- CoZn3 (Pm-3m): r²SCAN+rVV10 calculated density 8.46 g/cc, energy above the lowest-energy combination of other phases 46 meV/atom, energy of cohesion 2.53 eV atom⁻¹, electronic density of states at the Fermi level N(E_F) 0.54 per eV per atom
- Sc2Hf2Zr3NbN8 (Cmmm): DFT-LDA shear modulus 176 GPa, Young's modulus 439 GPa